β-InSe (P63/mmc) by HSE06+D3 -> mean atomic volume 30.2 A^3/atom